DFT results

Ca4TiN4 (P-1) | mBJ | calculated mBJ band gap indirectness (E_dir − E_g): 0.00 eV
orthorhombic BiNbO4 (Pnna, no. 52) | mBJ | calculated mBJ band gap indirectness (E_dir − E_g): 0.08 eV
monoclinic SrCaLaBiO6 (Pc, no. 7) | mBJ | calculated mBJ band gap indirectness (E_dir − E_g): 0.20 eV
orthorhombic MgSeO4 (Cmcm, no. 63) | mBJ | calculated mBJ band gap indirectness (E_dir − E_g): 0.08 eV
monoclinic OsAsSe (P21/c, no. 14) | mBJ | calculated mBJ band gap indirectness (E_dir − E_g): 0.26 eV
tetragonal Zn2GeTe4 (I-4, no. 82) | mBJ | calculated mBJ band gap indirectness (E_dir − E_g): 0.22 eV
monoclinic La5O2NS4 (C2/m, no. 12) | mBJ | calculated mBJ band gap indirectness (E_dir − E_g): 0.22 eV